Relaxed structures from a DFT study of Ag on Ta's site at the ⟨100⟩ edge dislocation in Ta (Im-3m)

They can include metastable forms and reference structures, such as a clean host or a free molecule. Learned potentials proposed many of the starting structures, and made any amorphous part.

The defect in the dipole's cell (AgTa407), relaxed in PBEsol with the first 198 atoms held:
408
Lattice="28.0768 0 0 0.112 27.8346 2.3206 0 0 9.2825" pbc="T T T"
Ta 1.74 1.215 2.318
Ta 12.309 1.242 2.318
Ta 5.327 1.472 2.318
Ta 8.729 1.502 2.318
Ta 17.715 3.101 2.318
Ta 21.093 3.052 2.319
Ta 24.468 3.122 2.318
Ta 14.313 3.249 2.318
Ta 27.883 3.274 2.318
Ta 3.347 3.497 2.319
Ta 10.697 3.538 2.317
Ta 7.019 3.828 2.317
Ta 16.106 5.436 2.319
Ta 19.435 5.353 2.319
Ta 22.764 5.365 2.319
Ta 26.097 5.458 2.318
Ta 1.37 5.593 2.318
Ta 12.763 5.572 2.317
Ta 4.778 5.749 2.321
Ta 9.258 5.774 2.313
Ta 17.836 7.697 2.318
Ta 21.106 7.659 2.319
Ta 24.381 7.711 2.319
Ta 14.589 7.81 2.318
Ta 27.636 7.831 2.318
Ta 2.739 8.019 2.319
Ta 11.427 8.005 2.315
Ta 5.71 8.284 2.317
Ta 8.484 8.375 2.315
Ta 0.963 10.323 2.319
Ta 13.211 10.316 2.317
Ta 4.005 10.595 2.318
Ta 10.188 10.617 2.316
Ta 7.082 10.804 2.316
Ta 5.515 13.109 2.318
Ta 8.672 13.114 2.316
Ta 3.933 15.4 2.317
Ta 10.266 15.406 2.318
Ta 7.101 15.495 2.317
Ta 5.497 17.825 2.317
Ta 8.721 17.83 2.318
Ta 7.118 20.176 2.318
Ta 5.461 22.47 2.318
Ta 8.789 22.482 2.318
Ta 3.756 24.713 2.319
Ta 10.51 24.734 2.319
Ta 7.131 24.783 2.318
Ta 1.984 26.882 2.318
Ta 12.273 26.921 2.318
Ta 5.442 27.041 2.318
Ta 8.841 27.06 2.318
Ta 14.161 1.058 4.639
Ta 28.016 1.079 4.639
Ta 3.553 1.359 4.638
Ta 10.469 1.425 4.638
Ta 7.043 1.525 4.638
Ta 19.401 3.06 4.639
Ta 22.783 3.075 4.639
Ta 16.023 3.164 4.639
Ta 26.164 3.188 4.639
Ta 1.551 3.376 4.639
Ta 12.562 3.352 4.638
Ta 5.207 3.688 4.639
Ta 8.789 3.801 4.638
Ta 21.1 5.344 4.639
Ta 17.769 5.387 4.64
Ta 24.431 5.407 4.639
Ta 14.436 5.5 4.639
Ta 27.765 5.52 4.638
Ta 11.097 5.629 4.637
Ta 3.053 5.663 4.64
Ta 6.778 5.936 4.645
Ta 16.206 7.748 4.639
Ta 19.47 7.666 4.639
Ta 22.744 7.674 4.64
Ta 26.014 7.767 4.639
Ta 1.161 7.909 4.639
Ta 12.992 7.902 4.637
Ta 4.266 8.111 4.638
Ta 9.918 8.076 4.635
Ta 7.119 8.6 4.637
Ta 2.487 10.444 4.639
Ta 11.692 10.442 4.636
Ta 5.509 10.768 4.638
Ta 8.679 10.779 4.637
Ta 3.943 13.016 4.638
Ta 10.246 13.026 4.637
Ta 7.096 13.143 4.637
Ta 5.514 15.464 4.637
Ta 8.687 15.472 4.638
Ta 7.109 17.841 4.638
Ta 5.48 20.161 4.638
Ta 8.754 20.169 4.639
Ta 7.124 22.491 4.639
Ta 5.441 24.76 4.639
Ta 8.823 24.775 4.639
Ta 3.726 26.98 4.638
Ta 10.546 27.007 4.639
Ta 7.143 27.07 4.639
Ta 1.74 1.215 6.959
Ta 12.309 1.242 6.959
Ta 5.327 1.472 6.959
Ta 8.729 1.501 6.959
Ta 17.715 3.101 6.96
Ta 21.093 3.052 6.96
Ta 24.468 3.122 6.959
Ta 14.313 3.249 6.96
Ta 27.883 3.274 6.959
Ta 3.347 3.497 6.96
Ta 10.697 3.538 6.958
Ta 7.019 3.828 6.959
Ta 16.106 5.436 6.96
Ta 19.435 5.353 6.96
Ta 22.764 5.365 6.96
Ta 26.097 5.458 6.959
Ta 1.37 5.593 6.959
Ta 12.763 5.572 6.958
Ta 4.778 5.749 6.962
Ta 9.258 5.774 6.954
Ta 17.836 7.697 6.96
Ta 21.106 7.659 6.961
Ta 24.381 7.711 6.96
Ta 14.589 7.81 6.959
Ta 27.636 7.831 6.959
Ta 2.739 8.019 6.96
Ta 11.427 8.005 6.956
Ta 5.71 8.284 6.958
Ta 8.484 8.375 6.956
Ta 0.963 10.323 6.96
Ta 13.211 10.316 6.958
Ta 4.005 10.595 6.959
Ta 10.188 10.617 6.957
Ta 7.082 10.804 6.958
Ta 5.515 13.109 6.959
Ta 8.672 13.114 6.957
Ta 3.933 15.4 6.958
Ta 10.266 15.406 6.959
Ta 7.101 15.495 6.958
Ta 5.497 17.825 6.958
Ta 8.721 17.83 6.959
Ta 7.118 20.176 6.959
Ta 5.461 22.47 6.96
Ta 8.789 22.482 6.959
Ta 3.756 24.713 6.96
Ta 10.51 24.734 6.96
Ta 7.131 24.783 6.959
Ta 1.984 26.882 6.959
Ta 12.273 26.921 6.959
Ta 5.442 27.041 6.959
Ta 8.841 27.06 6.96
Ta 14.162 1.058 9.28
Ta 28.016 1.079 9.28
Ta 3.553 1.359 9.279
Ta 10.469 1.425 9.279
Ta 7.043 1.525 9.279
Ta 19.401 3.06 9.28
Ta 22.783 3.075 9.28
Ta 16.023 3.164 9.28
Ta 26.164 3.188 9.28
Ta 1.551 3.376 9.28
Ta 12.562 3.352 9.279
Ta 5.206 3.688 9.28
Ta 8.789 3.801 9.279
Ta 21.1 5.343 9.28
Ta 17.769 5.387 9.281
Ta 24.431 5.407 9.279
Ta 14.436 5.5 9.28
Ta 27.765 5.52 9.279
Ta 11.097 5.629 9.277
Ta 3.053 5.663 9.281
Ta 6.778 5.936 9.285
Ta 16.206 7.748 9.28
Ta 19.47 7.666 9.28
Ta 22.744 7.674 9.281
Ta 26.014 7.767 9.28
Ta 1.161 7.909 9.28
Ta 12.992 7.902 9.277
Ta 4.266 8.111 9.279
Ta 9.918 8.076 9.276
Ta 7.119 8.6 9.277
Ta 2.487 10.444 9.28
Ta 11.692 10.442 9.277
Ta 5.509 10.768 9.279
Ta 8.679 10.779 9.277
Ta 3.943 13.016 9.279
Ta 10.246 13.026 9.278
Ta 7.096 13.143 9.278
Ta 5.514 15.464 9.278
Ta 8.687 15.472 9.279
Ta 7.109 17.841 9.278
Ta 5.48 20.161 9.279
Ta 8.754 20.169 9.28
Ta 7.125 22.491 9.279
Ta 5.441 24.76 9.28
Ta 8.823 24.775 9.28
Ta 3.726 26.98 9.279
Ta 10.546 27.007 9.279
Ta 7.143 27.07 9.279
Ta 19.383 0.774 2.318
Ta 22.78 0.791 2.319
Ta 15.952 0.912 2.319
Ta 26.244 0.959 2.319
Ta 19.506 10.005 2.318
Ta 22.727 10.012 2.319
Ta 16.318 10.113 2.318
Ta 25.921 10.128 2.32
Ta 21.125 12.349 2.322
Ta 17.961 12.425 2.322
Ta 24.29 12.442 2.323
Ta 14.851 12.631 2.319
Ta 27.401 12.645 2.32
Ta 2.403 12.883 2.319
Ta 11.785 12.889 2.318
Ta 19.552 14.734 2.312
Ta 22.707 14.75 2.313
Ta 16.432 14.932 2.325
Ta 25.816 14.959 2.326
Ta 0.814 15.197 2.321
Ta 13.369 15.195 2.32
Ta 21.14 17.046 2.318
Ta 18.034 17.21 2.314
Ta 24.185 17.269 2.317
Ta 15.001 17.508 2.318
Ta 27.249 17.511 2.317
Ta 2.301 17.705 2.318
Ta 11.901 17.717 2.32
Ta 19.7 19.421 2.303
Ta 22.486 19.608 2.326
Ta 16.782 19.823 2.305
Ta 25.472 19.819 2.311
Ta 0.587 19.997 2.318
Ta 13.632 20.024 2.317
Ta 3.843 20.121 2.318
Ta 10.388 20.139 2.319
Ta 23.471 22.086 2.29
Ta 26.86 22.238 2.315
Ta 15.465 22.262 2.314
Ta 2.128 22.373 2.319
Ta 12.119 22.402 2.318
Ta 21.217 23.995 2.302
Ta 17.549 24.274 2.313
Ta 24.905 24.35 2.311
Ta 0.346 24.559 2.319
Ta 13.92 24.585 2.316
Ta 19.497 26.324 2.321
Ta 22.898 26.363 2.318
Ta 15.927 26.583 2.315
Ta 26.498 26.626 2.316
Ta 19.004 22.023 2.384
Ta 17.679 0.825 4.64
Ta 21.08 0.765 4.64
Ta 24.498 0.857 4.64
Ta 17.906 10.048 4.639
Ta 21.117 9.999 4.641
Ta 24.328 10.062 4.641
Ta 14.751 10.205 4.638
Ta 27.494 10.219 4.64
Ta 19.541 12.37 4.641
Ta 22.711 12.383 4.642
Ta 16.399 12.517 4.639
Ta 25.851 12.535 4.64
Ta 0.865 12.762 4.639
Ta 13.315 12.755 4.638
Ta 21.129 14.702 4.641
Ta 17.989 14.809 4.642
Ta 24.264 14.842 4.64
Ta 14.909 15.069 4.639
Ta 27.347 15.077 4.64
Ta 2.365 15.31 4.638
Ta 11.826 15.314 4.639
Ta 19.55 17.086 4.641
Ta 22.682 17.119 4.641
Ta 16.522 17.371 4.641
Ta 25.72 17.391 4.64
Ta 0.717 17.618 4.639
Ta 13.472 17.624 4.639
Ta 3.892 17.779 4.637
Ta 10.321 17.791 4.639
Ta 21.044 19.342 4.643
Ta 18.246 19.725 4.643
Ta 23.949 19.724 4.64
Ta 15.226 19.923 4.641
Ta 27.052 19.924 4.639
Ta 2.205 20.064 4.639
Ta 12.021 20.088 4.639
Ta 21.588 21.954 4.627
Ta 17.116 22.205 4.641
Ta 25.174 22.172 4.637
Ta 0.459 22.311 4.639
Ta 13.792 22.335 4.639
Ta 3.792 22.424 4.639
Ta 10.458 22.45 4.638
Ta 19.441 24.037 4.639
Ta 23.069 24.183 4.638
Ta 15.674 24.481 4.639
Ta 26.675 24.456 4.639
Ta 2.062 24.645 4.639
Ta 12.205 24.671 4.639
Ta 21.181 26.31 4.639
Ta 17.757 26.406 4.639
Ta 24.691 26.49 4.639
Ta 0.21 26.756 4.639
Ta 14.069 26.773 4.638
Ta 19.008 22.02 6.901
Ta 19.383 0.772 6.96
Ta 22.782 0.794 6.96
Ta 15.951 0.909 6.96
Ta 26.241 0.958 6.96
Ta 19.506 10.005 6.962
Ta 22.727 10.012 6.962
Ta 16.317 10.113 6.959
Ta 25.92 10.128 6.96
Ta 21.125 12.348 6.96
Ta 17.961 12.425 6.957
Ta 24.29 12.441 6.958
Ta 14.851 12.632 6.958
Ta 27.4 12.645 6.958
Ta 2.403 12.883 6.958
Ta 11.785 12.889 6.957
Ta 19.552 14.733 6.971
Ta 22.707 14.75 6.967
Ta 16.432 14.931 6.956
Ta 25.816 14.959 6.954
Ta 0.815 15.197 6.959
Ta 13.369 15.194 6.958
Ta 21.139 17.045 6.964
Ta 18.033 17.208 6.968
Ta 24.187 17.269 6.962
Ta 15.001 17.509 6.963
Ta 27.249 17.511 6.961
Ta 2.301 17.706 6.957
Ta 11.902 17.717 6.959
Ta 19.698 19.419 6.986
Ta 22.485 19.606 6.958
Ta 16.782 19.822 6.979
Ta 25.471 19.821 6.966
Ta 0.587 19.997 6.959
Ta 13.631 20.025 6.962
Ta 3.843 20.121 6.958
Ta 10.388 20.141 6.958
Ta 23.468 22.086 6.98
Ta 26.86 22.238 6.962
Ta 15.465 22.262 6.966
Ta 2.128 22.373 6.96
Ta 12.119 22.402 6.959
Ta 21.216 23.995 6.974
Ta 17.551 24.273 6.966
Ta 24.904 24.35 6.965
Ta 0.346 24.559 6.959
Ta 13.92 24.585 6.961
Ta 19.498 26.324 6.956
Ta 22.898 26.363 6.96
Ta 15.927 26.583 6.963
Ta 26.497 26.626 6.962
Ta 17.679 0.825 9.279
Ta 21.08 0.765 9.28
Ta 24.498 0.857 9.281
Ta 17.903 10.043 9.28
Ta 21.117 9.995 9.282
Ta 24.331 10.057 9.282
Ta 14.75 10.204 9.28
Ta 27.494 10.218 9.281
Ta 19.54 12.361 9.282
Ta 22.711 12.374 9.282
Ta 16.392 12.51 9.28
Ta 25.858 12.527 9.281
Ta 0.868 12.76 9.28
Ta 13.311 12.753 9.279
Ta 21.129 14.694 9.282
Ta 17.961 14.781 9.282
Ta 24.294 14.805 9.281
Ta 14.9 15.071 9.281
Ta 27.354 15.081 9.281
Ta 2.363 15.309 9.28
Ta 11.826 15.313 9.28
Ta 19.513 17.006 9.283
Ta 22.74 17.039 9.28
Ta 16.517 17.376 9.282
Ta 25.717 17.402 9.281
Ta 0.725 17.617 9.279
Ta 13.461 17.623 9.281
Ta 3.894 17.778 9.278
Ta 10.318 17.79 9.28
Ag 21.11 19.185 9.285
Ta 18.286 19.699 9.285
Ta 23.945 19.703 9.281
Ta 15.21 19.928 9.282
Ta 27.073 19.924 9.28
Ta 2.21 20.064 9.28
Ta 12.014 20.089 9.28
Ta 21.52 21.899 9.273
Ta 17.165 22.174 9.282
Ta 25.174 22.154 9.278
Ta 0.466 22.313 9.28
Ta 13.79 22.339 9.28
Ta 3.795 22.426 9.28
Ta 10.455 22.451 9.279
Ta 19.459 24.003 9.28
Ta 23.039 24.174 9.279
Ta 15.69 24.462 9.28
Ta 26.686 24.459 9.28
Ta 2.063 24.646 9.28
Ta 12.205 24.671 9.28
Ta 21.177 26.31 9.281
Ta 17.765 26.396 9.28
Ta 24.685 26.482 9.281
Ta 0.213 26.759 9.28
Ta 14.071 26.77 9.279

The defect in the dipole's cell (AgTa407), relaxed in PBEsol with the first 194 atoms held:
408
Lattice="28.0768 0 0 0.112 27.8346 2.3206 0 0 9.2825" pbc="T T T"
Ta 12.309 1.242 2.318
Ta 5.327 1.472 2.318
Ta 8.729 1.502 2.318
Ta 14.313 3.249 2.318
Ta 3.347 3.497 2.319
Ta 10.697 3.538 2.317
Ta 7.019 3.828 2.317
Ta 16.106 5.436 2.319
Ta 26.097 5.458 2.318
Ta 1.37 5.593 2.318
Ta 12.763 5.572 2.317
Ta 4.778 5.749 2.321
Ta 9.258 5.774 2.313
Ta 17.836 7.697 2.318
Ta 21.106 7.659 2.319
Ta 24.381 7.711 2.319
Ta 14.589 7.81 2.318
Ta 27.636 7.831 2.318
Ta 2.739 8.019 2.319
Ta 11.427 8.005 2.315
Ta 5.71 8.284 2.317
Ta 8.484 8.375 2.315
Ta 19.503 10.005 2.319
Ta 22.727 10.01 2.32
Ta 16.317 10.117 2.317
Ta 25.921 10.127 2.32
Ta 0.963 10.323 2.319
Ta 13.211 10.316 2.317
Ta 4.005 10.595 2.318
Ta 10.188 10.617 2.316
Ta 7.082 10.804 2.316
Ta 14.852 12.637 2.318
Ta 2.404 12.882 2.318
Ta 11.787 12.89 2.317
Ta 5.515 13.109 2.318
Ta 8.672 13.114 2.316
Ta 3.933 15.4 2.317
Ta 10.266 15.406 2.318
Ta 7.101 15.495 2.317
Ta 5.497 17.825 2.317
Ta 8.721 17.83 2.318
Ta 7.118 20.176 2.318
Ta 5.461 22.47 2.318
Ta 8.789 22.482 2.318
Ta 7.131 24.783 2.318
Ta 5.442 27.041 2.318
Ta 8.841 27.06 2.318
Ta 3.553 1.359 4.638
Ta 10.469 1.425 4.638
Ta 7.043 1.525 4.638
Ta 1.551 3.376 4.639
Ta 12.562 3.352 4.638
Ta 5.207 3.688 4.639
Ta 8.789 3.801 4.638
Ta 17.769 5.387 4.64
Ta 24.431 5.407 4.639
Ta 14.436 5.5 4.639
Ta 27.765 5.52 4.638
Ta 11.097 5.629 4.637
Ta 3.053 5.663 4.64
Ta 6.778 5.936 4.645
Ta 16.206 7.748 4.639
Ta 19.47 7.666 4.639
Ta 22.744 7.674 4.64
Ta 26.014 7.767 4.639
Ta 1.161 7.909 4.639
Ta 12.992 7.902 4.637
Ta 4.266 8.111 4.638
Ta 9.918 8.076 4.635
Ta 7.119 8.6 4.637
Ta 17.903 10.046 4.639
Ta 21.115 9.994 4.641
Ta 24.33 10.056 4.641
Ta 14.75 10.207 4.638
Ta 27.495 10.216 4.64
Ta 2.487 10.444 4.639
Ta 11.692 10.442 4.636
Ta 5.509 10.768 4.638
Ta 8.679 10.779 4.637
Ta 0.867 12.76 4.639
Ta 13.315 12.758 4.638
Ta 3.943 13.016 4.638
Ta 10.246 13.026 4.637
Ta 7.096 13.143 4.637
Ta 11.829 15.316 4.639
Ta 5.514 15.464 4.637
Ta 8.687 15.472 4.638
Ta 7.109 17.841 4.638
Ta 10.322 17.789 4.639
Ta 5.48 20.161 4.638
Ta 8.754 20.169 4.639
Ta 7.124 22.491 4.639
Ta 5.441 24.76 4.639
Ta 8.823 24.775 4.639
Ta 3.726 26.98 4.638
Ta 10.546 27.007 4.639
Ta 7.143 27.07 4.639
Ta 12.309 1.242 6.959
Ta 5.327 1.472 6.959
Ta 8.729 1.501 6.959
Ta 14.313 3.249 6.96
Ta 3.347 3.497 6.96
Ta 10.697 3.538 6.958
Ta 7.019 3.828 6.959
Ta 16.106 5.436 6.96
Ta 26.097 5.458 6.959
Ta 1.37 5.593 6.959
Ta 12.763 5.572 6.958
Ta 4.778 5.749 6.962
Ta 9.258 5.774 6.954
Ta 17.836 7.697 6.96
Ta 21.106 7.659 6.961
Ta 24.381 7.711 6.96
Ta 14.589 7.81 6.959
Ta 27.636 7.831 6.959
Ta 2.739 8.019 6.96
Ta 11.427 8.005 6.956
Ta 5.71 8.284 6.958
Ta 8.484 8.375 6.956
Ta 19.503 10.005 6.96
Ta 22.727 10.01 6.962
Ta 16.317 10.117 6.959
Ta 25.921 10.127 6.961
Ta 0.963 10.323 6.96
Ta 13.211 10.316 6.958
Ta 4.005 10.595 6.959
Ta 10.188 10.617 6.957
Ta 7.082 10.804 6.958
Ta 14.852 12.637 6.959
Ta 2.404 12.882 6.959
Ta 11.787 12.89 6.958
Ta 5.515 13.109 6.959
Ta 8.672 13.114 6.957
Ta 3.933 15.4 6.958
Ta 10.266 15.406 6.959
Ta 7.101 15.495 6.958
Ta 5.497 17.825 6.958
Ta 8.721 17.83 6.959
Ta 7.118 20.176 6.959
Ta 5.461 22.47 6.96
Ta 8.789 22.482 6.959
Ta 7.131 24.783 6.959
Ta 5.442 27.041 6.959
Ta 8.841 27.06 6.96
Ta 3.553 1.359 9.279
Ta 10.469 1.425 9.279
Ta 7.043 1.525 9.279
Ta 1.551 3.376 9.28
Ta 12.562 3.352 9.279
Ta 5.206 3.688 9.28
Ta 8.789 3.801 9.279
Ta 17.769 5.387 9.281
Ta 24.431 5.407 9.279
Ta 14.436 5.5 9.28
Ta 27.765 5.52 9.279
Ta 11.097 5.629 9.277
Ta 3.053 5.663 9.281
Ta 6.778 5.936 9.285
Ta 16.206 7.748 9.28
Ta 19.47 7.666 9.28
Ta 22.744 7.674 9.281
Ta 26.014 7.767 9.28
Ta 1.161 7.909 9.28
Ta 12.992 7.902 9.277
Ta 4.266 8.111 9.279
Ta 9.918 8.076 9.276
Ta 7.119 8.6 9.277
Ta 17.903 10.046 9.279
Ta 21.115 9.994 9.281
Ta 24.33 10.056 9.282
Ta 14.75 10.207 9.279
Ta 27.495 10.216 9.28
Ta 2.487 10.444 9.28
Ta 11.692 10.442 9.277
Ta 5.509 10.768 9.279
Ta 8.679 10.779 9.277
Ta 0.867 12.76 9.28
Ta 13.315 12.758 9.279
Ta 3.943 13.016 9.279
Ta 10.246 13.026 9.278
Ta 7.096 13.143 9.278
Ta 11.829 15.316 9.28
Ta 5.514 15.464 9.278
Ta 8.687 15.472 9.279
Ta 7.109 17.841 9.278
Ta 10.322 17.789 9.28
Ta 5.48 20.161 9.279
Ta 8.754 20.169 9.28
Ta 7.125 22.491 9.279
Ta 5.441 24.76 9.28
Ta 8.823 24.775 9.28
Ta 3.726 26.98 9.279
Ta 10.546 27.007 9.279
Ta 7.143 27.07 9.279
Ta 19.386 0.766 2.318
Ta 22.782 0.786 2.318
Ta 15.955 0.909 2.319
Ta 26.238 0.953 2.319
Ta 1.741 1.217 2.318
Ta 21.091 3.048 2.318
Ta 17.717 3.097 2.318
Ta 24.464 3.121 2.318
Ta 27.883 3.276 2.318
Ta 19.436 5.35 2.319
Ta 22.762 5.362 2.318
Ta 21.125 12.341 2.319
Ta 17.959 12.426 2.318
Ta 24.291 12.437 2.319
Ta 27.403 12.641 2.319
Ta 19.554 14.718 2.319
Ta 22.71 14.733 2.318
Ta 16.438 14.937 2.318
Ta 25.817 14.955 2.318
Ta 0.817 15.193 2.319
Ta 13.372 15.196 2.319
Ta 21.142 17.03 2.305
Ta 18.029 17.2 2.318
Ta 24.215 17.246 2.317
Ta 15.007 17.513 2.322
Ta 27.256 17.513 2.319
Ta 2.302 17.704 2.318
Ta 11.905 17.716 2.319
Ta 19.71 19.411 2.319
Ta 22.5 19.531 2.348
Ta 16.78 19.825 2.322
Ta 25.49 19.822 2.317
Ta 0.596 20.001 2.319
Ta 13.629 20.024 2.32
Ta 3.845 20.121 2.319
Ta 10.388 20.138 2.319
Ta 18.957 22.036 2.327
Ta 23.472 22.073 2.281
Ta 26.866 22.239 2.33
Ta 15.46 22.263 2.325
Ta 2.134 22.376 2.321
Ta 12.116 22.4 2.318
Ta 21.222 24.025 2.316
Ta 17.525 24.29 2.319
Ta 24.892 24.335 2.309
Ta 0.349 24.561 2.319
Ta 13.912 24.586 2.317
Ta 3.758 24.714 2.319
Ta 10.51 24.734 2.318
Ta 19.498 26.316 2.309
Ta 22.904 26.355 2.306
Ta 15.913 26.593 2.327
Ta 26.496 26.627 2.326
Ta 1.987 26.883 2.319
Ta 12.274 26.921 2.317
Ta 17.682 0.826 4.637
Ta 21.081 0.759 4.641
Ta 24.497 0.859 4.638
Ta 14.161 1.059 4.639
Ta 28.02 1.083 4.639
Ta 19.402 3.057 4.639
Ta 22.78 3.073 4.639
Ta 16.023 3.165 4.636
Ta 26.164 3.19 4.636
Ta 21.099 5.343 4.639
Ta 19.538 12.361 4.64
Ta 22.711 12.371 4.642
Ta 16.396 12.517 4.639
Ta 25.856 12.529 4.64
Ta 21.131 14.686 4.641
Ta 17.982 14.802 4.641
Ta 24.277 14.823 4.641
Ta 14.909 15.076 4.64
Ta 27.352 15.078 4.64
Ta 2.366 15.307 4.639
Ta 19.545 17.046 4.642
Ta 22.706 17.073 4.641
Ta 16.528 17.385 4.642
Ta 25.73 17.394 4.64
Ta 0.729 17.615 4.639
Ta 13.469 17.624 4.64
Ta 3.895 17.777 4.637
Ta 21.075 19.244 4.642
Ta 23.964 19.735 4.642
Ta 18.281 19.751 4.643
Ta 15.224 19.926 4.642
Ta 27.062 19.924 4.64
Ta 2.213 20.064 4.639
Ta 12.015 20.086 4.639
Ta 21.557 21.89 4.642
Ta 17.136 22.208 4.641
Ta 25.168 22.17 4.639
Ta 0.464 22.312 4.64
Ta 13.784 22.334 4.639
Ta 3.796 22.427 4.639
Ta 10.453 22.449 4.638
Ta 19.48 24.013 4.639
Ta 23.029 24.144 4.639
Ta 15.66 24.482 4.639
Ta 26.672 24.46 4.638
Ta 2.064 24.647 4.639
Ta 12.201 24.671 4.639
Ta 21.187 26.318 4.639
Ta 17.768 26.393 4.639
Ta 24.673 26.475 4.639
Ta 0.213 26.758 4.639
Ta 14.058 26.777 4.638
Ta 22.499 19.532 6.935
Ta 26.867 22.239 6.949
Ta 19.379 0.78 6.959
Ta 22.787 0.807 6.96
Ta 15.95 0.919 6.959
Ta 26.243 0.963 6.96
Ta 1.743 1.218 6.959
Ta 21.091 3.048 6.96
Ta 17.715 3.103 6.959
Ta 24.468 3.125 6.959
Ta 27.883 3.276 6.96
Ta 19.435 5.353 6.96
Ta 22.763 5.365 6.96
Ta 21.125 12.341 6.964
Ta 17.959 12.426 6.961
Ta 24.291 12.438 6.962
Ta 27.403 12.641 6.96
Ta 19.554 14.719 6.963
Ta 22.71 14.733 6.963
Ta 16.437 14.937 6.963
Ta 25.817 14.955 6.963
Ta 0.817 15.193 6.959
Ta 13.371 15.196 6.96
Ta 21.143 17.03 6.979
Ta 18.029 17.2 6.964
Ta 24.215 17.247 6.964
Ta 15.007 17.513 6.96
Ta 27.256 17.512 6.96
Ta 2.302 17.704 6.958
Ta 11.905 17.716 6.96
Ta 19.709 19.412 6.968
Ta 16.78 19.825 6.963
Ta 25.489 19.822 6.963
Ta 0.595 20.001 6.96
Ta 13.629 20.024 6.96
Ta 3.845 20.12 6.958
Ta 10.388 20.138 6.959
Ta 18.956 22.037 6.963
Ta 23.472 22.074 6.998
Ta 15.46 22.263 6.956
Ta 2.134 22.376 6.959
Ta 12.116 22.4 6.959
Ta 21.222 24.026 6.963
Ta 17.525 24.29 6.961
Ta 24.892 24.335 6.968
Ta 0.349 24.562 6.959
Ta 13.911 24.585 6.961
Ta 3.758 24.714 6.959
Ta 10.51 24.734 6.959
Ta 19.499 26.317 6.969
Ta 22.905 26.355 6.972
Ta 15.912 26.593 6.952
Ta 26.495 26.627 6.953
Ta 1.986 26.883 6.957
Ta 12.274 26.922 6.959
Ta 17.682 0.825 9.282
Ta 21.081 0.759 9.278
Ta 24.496 0.859 9.283
Ta 14.161 1.059 9.281
Ta 28.02 1.083 9.28
Ta 19.402 3.057 9.28
Ta 22.78 3.073 9.279
Ta 16.023 3.164 9.282
Ta 26.164 3.19 9.282
Ta 21.099 5.343 9.281
Ta 19.539 12.364 9.281
Ta 22.712 12.373 9.283
Ta 16.397 12.518 9.28
Ta 25.856 12.529 9.281
Ta 21.132 14.699 9.282
Ta 17.983 14.805 9.282
Ta 24.277 14.827 9.282
Ta 14.907 15.07 9.281
Ta 27.355 15.074 9.281
Ta 2.365 15.307 9.28
Ta 19.557 17.077 9.283
Ta 22.701 17.105 9.282
Ta 16.525 17.374 9.283
Ta 25.728 17.391 9.281
Ta 0.728 17.618 9.28
Ta 13.469 17.627 9.281
Ta 3.894 17.777 9.278
Ta 21.104 19.366 9.283
Ta 18.28 19.725 9.285
Ta 23.949 19.749 9.282
Ta 15.224 19.925 9.282
Ta 27.07 19.913 9.281
Ta 2.218 20.063 9.28
Ta 12.014 20.088 9.28
Ag 21.323 22.03 9.279
Ta 17.099 22.187 9.282
Ta 25.258 22.173 9.28
Ta 0.476 22.311 9.281
Ta 13.786 22.337 9.28
Ta 3.793 22.426 9.281
Ta 10.456 22.449 9.279
Ta 19.351 24.079 9.282
Ta 23.096 24.196 9.279
Ta 15.673 24.482 9.28
Ta 26.693 24.477 9.281
Ta 2.068 24.648 9.28
Ta 12.201 24.672 9.28
Ta 21.192 26.287 9.279
Ta 17.726 26.432 9.28
Ta 24.704 26.499 9.281
Ta 0.216 26.761 9.28
Ta 14.069 26.774 9.279
